{"compound": "interstitial H at the coincidence interface of Al-terminated θ-CuAl2(001) with TiN(001)", "system": "one solute atom per 0.72 nm², with TiN strained 0.3% and 0.3% to fit a 1:4 surface-cell match at 0° rotation", "method": "RPBE", "remark": "not checked against measurements; an idealized interface, with no sites tried inside the TiN", "E_seg,min (bulk interstitial reference in CuAl2, negative = bound) [eV]": -0.38}
{"compound": "interstitial B at the coincidence interface of Al-terminated θ-CuAl2(001) with O-terminated α-quartz SiO2(0001)", "system": "one solute atom per 1.08 nm², matched at 3:5 surface cells, rotated by 15°, SiO2 strained by 3.5% and -0.4%", "method": "RPBE", "remark": "not checked against measurements; an idealized interface, with no sites tried inside the SiO2; the partner has distorted", "E_seg,min (bulk interstitial reference in CuAl2, negative = bound) [eV]": -0.64}
{"compound": "interstitial O at the Σ5 (310)[001] symmetric tilt grain boundary in θ-CuAl2", "system": "solute coverage of one atom per 0.91 nm²", "method": "PBEsol", "remark": "not checked against measurements", "E_seg,min (bulk interstitial reference in CuAl2, negative = bound) [eV]": -0.17}
{"compound": "interstitial O at the metastable form of the coincidence interface of Al-terminated θ-CuAl2(001) with N-terminated WC-type TaN(0001)", "system": "one solute atom per 1.08 nm², with TaN strained 0.1% and -3.7% to fit a 3:15 surface-cell match at 15° rotation", "method": "PBEsol", "remark": "not checked against measurements; an idealized interface, with no sites tried inside the TaN; the clean interface may be only metastable; a lower structure may exist", "E_seg,min (bulk interstitial reference in CuAl2, negative = bound) [eV]": -0.67}
{"compound": "interstitial O at the coincidence interface of Al-terminated θ-CuAl2(001) with Ti(0001)", "system": "lowest-energy interstitial site, 1 solute atom per 1.08 nm², 3:15 surface-cell match, 15° rotation, Ti strains of 0.1% and -3.6%", "method": "r²SCAN", "remark": "not checked against measurements; an idealized interface, with no sites tried inside the Ti; the partner has distorted; the host has moments that may be an artifact; the interface was relaxed in a higher electronic state", "segregation energy relative to an interstitial site in bulk CuAl2 (negative = favourable) [eV]": -1.25}